Computed values

r²SCAN gives Ca replacing B in BN (F-43m) a nearest-neighbour Ca–N distance, charge state 0 of 1.90 Å, an off-centre displacement of the Ca atom at charge 0 of 0.25 Å, a nearest-neighbour Ca–N distance, charge state -1 of 1.95 Å and an off-centre displacement of the Ca atom at charge -1 of 0.03 Å.